First-principles data

formula & symmetry & case & theory & remark & E_f [eV] \\
\hline
HfZr5N3 & Cmmm, No. 65 & neutral vacant zirconium site (site 3 of 4), 36-atom cell, chemical potentials of the pure elements & r2SCAN+SOC & doubtful: it includes the strain energy of another functional's geometry & 4.09 \\
RbAg3Br6 & P1, No. 1 & neutral vacant bromine site (site 1 of 6), 30-atom cell, chemical potentials of the pure elements & GGA-PBEsol & - & 1.13 \\
V6RhGa & Pm-3, No. 200 & neutral vacant gallium site, 32-atom cell, chemical potentials of the pure elements & GGA-PBEsol & - & 3.84 \\
In8P3As4Sb & R3m & neutral In vacancy (site 8 of 8), 48-atom cell, from the pure elements & r²SCAN & - & 4.40 \\
La3Se2S & P-3m1, No. 164 & neutral krypton in an interstitial position, 24-atom cell, chemical potentials of the pure elements & PET-OMat-S (machine-learned potential) & - & 3.97 \\
Y3Pd12Ag & P4/mmm & neutral Y vacancy (site 1 of 2), 32-atom cell, from the pure elements & PET-OMat-S (machine-learned potential) & - & 4.93 \\
Mo3SnS5Se3 & P3m1 & neutral Sn-on-S antisite (site 1 of 5), 36-atom cell, from the pure elements & HSE06+D3(BJ) & doubtful: it includes the strain energy of another functional's geometry & 2.93 \\
La2Ni3Ga2 & P21/m & neutral Ni-on-Ga antisite, 28-atom cell, from the pure elements & r2SCAN+rVV10 & - & 1.00 \\